{"compound": "the gas-phase dissociative ionization e⁻ + IrF3Cl → IrF2Cl⁺ + F + 2 e⁻", "method": "CCSD(T)//ωB97X-D3(BJ)", "remark": "not checked against measurements; a ground state's spin is unsure", "thermochemical threshold energy at 0 K [eV]": 13.86}
{"compound": "gas-phase reaction BiCl2(NEt2) → BiCl2 + NEt2", "method": "ωB97M-V//PBE0-D3(BJ)", "remark": "not checked against measurements", "bond dissociation enthalpy at 298 K [kJ/mol]": 180.8, "Gibbs energy of reaction at 298 K and 1 bar [kJ/mol]": 124, "Gibbs energy of reaction at 500 K and 1 bar [kJ/mol]": 85, "Gibbs energy of reaction at 700 K and 1 bar [kJ/mol]": 46}
{"compound": "transition structure for the gas-phase conversion of Si(CH3)3(OCH3) and SiH(OSiH3)3 into SiH(CH3)3 and Si(OCH3)(OSiH3)3", "system": "singlet path; second reactant: a molecular model of a hydride; surface modeled: silica", "method": "ωB97X-D3(BJ)", "Si-O distance (forming bond) [Å]": 1.73, "Si-O Mayer bond order (forming bond)": 0.84}
{"compound": "the reaction CH3C(CH3)OH* → CH3C(CH3)O* + H* on Ru(0001)", "method": "optB88-vdW//rev-vdW-DF2", "remark": "not checked against measurements", "reaction energy (each species adsorbed separately) [eV]": -0.51}
{"compound": "gaseous MoO(OtBu)", "system": "name: (tert-butoxo)oxomolybdenum", "method": "ωB97M-V//ωB97X-D3(BJ)", "remark": "not checked against measurements", "adiabatic electron affinity [eV]": 1.06}
{"compound": "self-trapped hole center in the peroxide configuration (q = +2) in a low-density (5.53 g/cm³) a-InGaZnO4 model", "method": "HISS", "remark": "a learned potential made the glass; not checked against measurements, and a related check on crystals missed", "standard deviation over sites at the top of the valence band of the transition level (+2/0) [eV]": 0.18, "standard deviation over sites at the top of the valence band of the transition level above valence band (+2/0) [eV]": 0.18}
{"compound": "SiH3SiH2 on CsCl-structured RuSi(110), mixed Ru/Si termination", "method": "rev-vdW-DF2", "remark": "a bond is so stretched that an adsorbate may be little more than its pieces; some starts fell apart, so it may be short-lived", "shortest bond from adsorbate Si to surface Ru [Å]": 2.41, "shortest bond from adsorbate Si to surface Si [Å]": 2.93, "shortest bond from adsorbate H to surface Ru [Å]": 1.73, "longest Si-H bond length within the adsorbate [Å]": 1.73}
{"compound": "4H-SiC", "space_group": "P63mc", "system": "F on C's site next to a vacancy of Si, on the hexagonal site of C and the quasi-cubic site of Si, net spin 0 μB at charge -1 and 1 μB at charge -2, in a metastable form at charge -2", "method": "r²SCAN", "remark": "a lower electronic state was found; other motions may carry the capture; such barriers missed their lab check, and real ones can be far lower", "Marcus capture barrier (hole capture at charge -2) [eV]": 1.45}
{"compound": "dissociation of adsorbed Al(CH3O)I2 into adsorbed AlI2 and CH3O on the Al-terminated Al3Ta(110) surface", "method": "r2SCAN+rVV10//rev-vdW-DF2", "remark": "this method puts whole depositions too far uphill", "reaction energy (each species adsorbed separately) [eV]": 0.80}
{"compound": "unsupported (112) nanosheet comprising 6 cationic layers of t-ZrO2 (P42/nmc)", "system": "indexed on a 3.6 × 3.6 × 5.2 Å cell, bare, held to its symmetry", "method": "r2SCAN on r2SCAN+rVV10 geometries", "remark": "not checked against measurements; keeps its phase only while its symmetry is held", "surface energy (mean of both faces) [J/m²]": 1.69, "energy relative to the bulk monoclinic (P21/c) phase [meV per cation]": 730.8, "magnitude of the difference between its faces' vacuum levels [eV]": 0.00}
{"compound": "gaseous SO2Br2", "system": "name: dibromodioxosulfur", "method": "r2SCAN-D4//ωB97X-D3(BJ)", "remark": "not checked against measurements", "vertical ionization energy [eV]": 10.90, "adiabatic ionization energy [eV]": 10.72, "vertical electron affinity [eV]": 1.71, "adiabatic electron affinity [eV]": 3.32, "anion vertical detachment energy [eV]": 4.18}
{"compound": "initially bare monoclinic HfO2(-111), then modified (O replaced by 2 Br: 0.8 per nm²)", "system": "recoil ejection of Br from the surface, kick along the outward normal to the Br atom, which has 2 Br-Hf bonds to the surface and lies 0.20 Å below the highest atom, 1.31 nm² cell at 0 K", "method": "r²SCAN", "remark": "not checked against measurements", "frozen-atom removal energy (to take neutral Br far away with every atom frozen) [eV]": 5.16}
{"compound": "amorphous In-Ga-Zn-O (In:Ga:Zn = 2:2:1)", "system": "Ga atom (bonded to 4 O; 3.71 Å from the defect) (the higher in shift of 2 such) at interstitial H (charge -1; as H on metal; nearest metals In at 1.9 Å, In at 1.9 Å, Zn at 3.0 Å, Ga at 3.3 Å and In at 3.4 Å)", "method": "r²SCAN", "remark": "not checked against measurements; a learned potential made the glass; usually not the lowest form at this charge; without the cell's charged background, about 0.2 eV higher per unit of positive charge; with the core hole its sign may differ", "initial-state Ga 1s binding-energy shift (relative to its element's mean in the defect-free film) [eV]": 0.25, "initial-state Ga 1s binding-energy shift (relative to the same atom without the defect) [eV]": -0.07}
{"compound": "Sn silicate Sn-O bond cleavage by H3PO4 (Sn(OH)3-OSi(OH)3 cluster, water as solvent)", "system": "3 further explicit waters, etchant at 1 mol/L, a path on which the metal first binds the new group", "method": "LC-ωPBE-D3(BJ)/SMD//B3LYP-D4", "remark": "this method missed its lab check; the vibrations don't confirm a saddle; includes the metal's uptake of water; the metal may hold too few waters; forms with a further bridge, which can be much lower, were left out", "Gibbs energy of the third transition state relative to the separated reactants (Sn-O breaks, 25 °C) [kJ/mol]": -17.2}
{"compound": "Ce-substituted Pca2₁ ZrO2, 6.25% of cation sites", "system": "clamped to the polar phase's (001) plane at -3% biaxial strain, in its own lowest orientation, one quasi-random Zr30Ce2O64 cell", "method": "r2SCAN+rVV10", "mean Bader charge of Ce [e]": 2.41, "mean Bader charge of Zr [e]": 2.69, "mean Bader charge of O [e]": -1.33}
{"compound": "vapor-phase ligand metathesis of Rh(CH2CHCH2)3 with Al(C2H5)3 giving Rh(CH2CHCH2)2(C2H5) and Al(CH2CHCH2)(C2H5)2", "method": "PW6B95-D3(BJ) on a saddle from the learned potential OrbMol-v2", "remark": "not checked against measurements; DFT didn't confirm this saddle", "transition-state electronic energy relative to the separated reactants (singlet path, step 2 of 2) [kJ/mol]": 20.0}
{"compound": "shorted FeCAP made of (001)-oriented Pca21 HfO2 and (0001)-oriented, nitrogen-terminated WN electrodes", "system": "8 cation planes thick, NiAs-type WN strained to fit the film, abrupt single-domain model, polarization counted from cubic fluorite, at the interface that the polarization points toward", "method": "r2SCAN+rVV10", "remark": "not checked against measurements; the electrode is strained by up to 6.7%; an electrode reconstructed; the film reconstructed here", "areal density of contacts from the film's Hf to the electrode's N [per nm²]": 8.9, "shortest length of contacts from the film's Hf to the electrode's N [Å]": 2.15, "mean length of contacts from the film's Hf to the electrode's N [Å]": 2.28, "areal density of contacts from the film's Hf to the electrode's W [per nm²]": 21.7, "shortest length of contacts from the film's Hf to the electrode's W [Å]": 3.34, "mean length of contacts from the film's Hf to the electrode's W [Å]": 3.71}
{"compound": "O interstitial near the interfaces of a HfO2/SiO2/Si(001) gate stack", "system": "1.1 Å into the amorphous SiO2 from interface 1, the upper (001) face of Si against SiO2, bonded to 2 Si at charge 0, bonded to 2 Si at charge -2", "method": "HSE", "remark": "one site in one model; one charge is only metastable; the defect moves or rebonds away from this site; not converged with the cell's size; its depth differs with its charge; this method missed its lab check", "transition level above valence band of Si (-1/-2) [eV]": -3.44, "transition level below conduction band of Si (-1/-2) [eV]": 4.57, "transition level above valence band of amorphous SiO2 (-1/-2) [eV]": 0.43, "transition level below conduction band of amorphous SiO2 (-1/-2) [eV]": 7.04, "transition level above valence band of amorphous HfO2 (-1/-2) [eV]": -0.25, "transition level below conduction band of amorphous HfO2 (-1/-2) [eV]": 5.80}
{"compound": "the reaction Cl2* → 2 Cl* on Si-terminated IrSi(011) (axes b < a < c)", "method": "harmonic transition-state theory on r2SCAN+rVV10//rev-vdW-DF2", "remark": "the same calculation in rev-vdW-DF2 missed its lab check on barriers; no saddle, as the path falls straight to the products; a reactant or product has no intact minimum", "log10 of the backward rate constant in s⁻¹ (300 °C, per site at unit coverages)": -18.3}
{"compound": "N substituting for O in a stack of amorphous SiO2 sandwiched between Ru(0001) electrodes, with 1.1 nm⁻² of excess O", "system": "1.2 Å from the electrode's outer plane at interface 1, at a site bonded to 1 Ru + 1 Si, 10.5×10¹³ per cm²", "method": "HSE", "remark": "one site in one model; the defect moves or rebonds away from this site; run without spin; not checked against measurements", "formation energy at the electrode's Fermi level (against N2 molecules and O2 molecules) [eV]": 1.97}
{"compound": "amorphous indium zinc oxide with an atomic In:Zn ratio of 1:1", "system": "In atom (bonded to 6 O at 2.12 to 2.28 Å), defect-free, quenched sample 1", "method": "HSE06 on r2SCAN geometries", "remark": "such values missed their lab check, which had only other elements; a learned potential made the glass", "quadrupole coupling C_Q of ¹¹⁵In [MHz]": -98}
{"compound": "splitting of chemisorbed SiClI2 into adsorbed SiClI and an iodine adatom on Si-terminated MoSi2(112) with the tetragonal structure", "method": "harmonic transition-state theory on RPBE//rev-vdW-DF2", "log10 of the forward rate constant in s⁻¹ (200 °C)": 11.8, "log10 of the forward rate constant in s⁻¹ (300 °C)": 11.9, "log10 of the forward rate constant in s⁻¹ (400 °C)": 11.9, "log10 of the backward rate constant in s⁻¹ (300 °C, per site at unit coverages)": 6.7}
{"compound": "dissociative electron attachment to gas-phase ZnH2 yielding H⁻ and ZnH", "method": "ωB97M-V//ωB97X-D3(BJ)", "remark": "not checked against measurements", "thermochemical threshold energy at 0 K [eV]": 2.62}
{"compound": "3R-MoS2", "system": "tungsten at an interstitial site", "method": "DD-RSH-CAM", "distance from the W atom to its nearest neighbour, S (charge +2) [Å]": 2.33, "distance from the W atom to its nearest neighbour, S (charge +1) [Å]": 2.33, "distance from the W atom to its nearest neighbour, S (charge 0) [Å]": 2.32}